Simulation summary

near-interface Si dangling bond with Si-Ge, Si-O and Si-Si back bonds in the stack of SiO$_{2}$ on Si$_{0.5}$Ge$_{0.5}$(001) biaxially strained to match Si, 0.7 Å into the Si0.5Ge0.5 from interface 2, total charge 0, reaction: Si• + H2 → Si-H + H by HSE06 (remark: one path at one site in one model; the released atom ends up bonded, not free; this method missed its lab check) => IS energy referenced to the separated reactants, neutral dangling bond and gas-phase H$_{2}$ 0.59 eV, TS energy referenced to the separated reactants, neutral dangling bond and gas-phase H$_{2}$ 1.04 eV, energy of the reaction-path end point relative to the neutral dangling bond and H$_{2}$ at infinite separation 0.44 eV, ΔE of reaction, isolated reactants to isolated products 1.21 eV
vacant N site near the interface of Si$_{3}$N$_{4}$ on both polar faces of GaN, amorphous Si$_{3}$N$_{4}$ on GaN(0001) (Ga face), interface no. 1, 1.5 Å from the interface into the Si$_{3}$N$_{4}$, nearest neighbours 1 Ga + 2 Si by HSE06 (remark: one site in one model; the defect moves or rebonds away from this site; this method missed its lab check) => (+1/-1) charge transition level above the VBM of GaN 2.30 eV, (+1/-1) charge transition level below the CBM of GaN 0.91 eV, E(+1/-1) − E$_{V}$, with E$_{V}$ of amorphous Si$_{3}$N$_{4}$ 1.82 eV, E$_{CBM}$(a-Si$_{3}$N$_{4}$) − ε(+1/-1) 2.63 eV
amorphous In2O3, O atom (bonded to 3 In at 2.04 to 2.21 Å), defect-free, quenched sample 4 by r2SCAN with semicore states (remark: such values missed their lab check; a learned potential made the glass) => ¹⁷O C_Q -4.30 MHz
aqueous-phase conversion of CH$_{3}$COOH and Ge(OH)$_{3}$(OGe(OH)$_{3}$) to Ge(OH)$_{3}$(OC(O)(CH$_{3}$)) and Ge(OH)$_{4}$, purely implicit solvation in pure water, undissociated molecules at 1 M by r2SCAN-D4/SMD//B3LYP-D4 (remark: checked against only a few measurements) => free energy of reaction ΔG$_{r}$ (T = 25 °C) 4.2 kJ/mol
gas-phase reaction Hf(OiPr)4 + NH3 → Hf(NH2)(OiPr)3 + iPrOH by PBE0-D3(BJ) (remark: not checked against measurements) => ΔH_298K for the reaction 72.7 kJ/mol, ΔrS(298 K, 1 bar) 32 J/(mol K)
P21/c monoclinic phase of Hf$_{0.5}$Zr$_{0.5}$O$_{2}$ with Gd dopants on 12.5% of cation sites and Ta co-dopants on 12.5%, stress-free, Hf$_{12}$Zr$_{12}$Gd$_{4}$Ta$_{4}$O$_{64}$ SQS supercell, one configuration by PBEsol (remark: not checked against measurements) => minimum pseudocubic lattice parameter 5.133 Å, intermediate pseudo-cubic cell parameter 5.228 Å, largest pseudocubic lattice parameter 5.295 Å
amorphous InGaZnO_x (In/Ga/Zn molar ratio 5/1/6), In atom (bonded to 6 O; 2.71 Å from the defect) at interstitial H (charge +1; as a hydroxyl; nearest metals Zn at 2.3 Å, Zn at 2.5 Å, In at 2.5 Å, In at 2.7 Å and In at 2.9 Å) by LAK on r2SCAN geometries (remark: such values missed their lab check, which had only other elements; a learned potential made the glass) => C_Q(¹¹⁵In) 158 MHz
H-terminated Ge(110) (one H per surface Ge atom), etch step (*Ge)(*GeH)2GeH + HCl(g) → (*Ge)(*GeH)2GeCl + H2(g) (HCl replacing H), computational cell spanning 1.36 nm² in the surface plane by HSE06-D3(BJ)//r2SCAN+rVV10 with a CCSD(T) cluster correction (remark: not checked against measurements; a state may be no true minimum) => reaction energy before product desorption (relative to isolated reactants) -0.68 eV, E$_{des}$ of the gaseous product 0.03 eV
gaseous HfCl(OEt), name: chloro(ethoxo)hafnium by ωB97X-D3(BJ) => Hirshfeld charge of the hafnium atom 0.43 e, Hirshfeld charge of the chlorine atom -0.26 e, net charge on the OC2H5 ligand from Hirshfeld population analysis -0.17 e
Cl substituting for Cu at the (101)[010] symmetric tilt grain boundary in θ-CuAl2, one solute atom per 0.92 nm² by PBEsol (remark: not checked against measurements; a lower structure of the clean boundary exists) => effect of solute on work of separation, per solute atom, Rice-Wang (positive = cohesion-enhancing, negative = embrittling), without solute rearrangement to other surface sites -2.67 eV
dissociative electron ionisation of an isolated TiF$_{3}$ molecule giving neutral TiF$_{2}$, F⁺ and 2 outgoing electrons by CCSD(T)//ωB97X-D3(BJ) (remark: not checked against measurements) => thermochemical threshold E$_{th}$(0 K) 23.80 eV
scission of chemisorbed Ta(CH$_{3}$) into adsorbed Ta and adsorbed CH$_{3}$ on Al-terminated Al$_{3}$Ta(110) by RPBE//rev-vdW-DF2 => barrier height from the adsorbed reactant to the transition state 0.96 eV
amorphous HfO2 on amorphous SiO2, O atom (bonded to 3 Hf at 1.97 to 2.09 Å; 3.8 Å from the defect's centre; 3.2 Å into the amorphous HfO2 from the interface) at an O vacancy (charge +1; spin moment 1 μB; 5.5 Å into the amorphous HfO2 from the interface) in a stack by HSE06 ΔSCF (remark: atoms' shifts narrowly missed their lab check; one small model of the interface; the mean of any spin-split line) => O 1s core-level shift (CLS) referenced to the same atom in the defect-free cell 0.27 eV
isolated neutral Al–Nb atom pair, lowest electronic state found, relative to the separated-atom limit by scalar-relativistic CCSD(T) (remark: not checked against measurements) => potential energy of interaction with the atoms 1.4 Å apart 18.83 eV, potential energy of interaction with the atoms 1.6 Å apart 7.569 eV, potential energy of interaction with the atoms 2 Å apart 0.208 eV, potential energy of interaction with the atoms 2.2 Å apart -1.308 eV, potential energy of interaction with the atoms 2.4 Å apart -1.901 eV
amorphous InGaZnO_x (In/Ga/Zn molar ratio 1/2/1), O atom (bonded to 2 Ga and 2 Zn at 1.87 to 2.15 Å), quenched structure 4, no defects by HSE06 on r2SCAN geometries (remark: such values missed their lab check; a learned potential made the glass) => ¹⁷O C_Q -3.92 MHz
self-trapped holes (a peroxide at charge +2) in amorphous Ga-Zn oxide (Ga:Zn = 5:1), on atoms within a few Å of an O site at the top of the valence band, originally bonded to Ga at 1.83 Å, Ga at 1.84 Å, Zn at 2.01 Å by DD-PBE0 (remark: a learned potential made the glass; not checked against measurements, and a related check on crystals missed; a single hole may be bound too weakly; one site in one model; a lower form of another sort isn't counted) => (2+/+) level's depth below the conduction band minimum 2.28 eV, (+/0) level's depth below the conduction band minimum 4.20 eV, (2+/+) level relative to the valence band maximum 2.67 eV, (+/0) level relative to the valence band maximum 0.75 eV